{"formula": "gamma-InSe", "sg": "R3m", "case": "interstitial Co", "xc": "DD-RSH-CAM", "distance between Co and its nearest neighbor Se in the +2 charge state [Å]": 2.43, "distance between Co and its nearest neighbor Se in the +1 charge state [Å]": 2.64}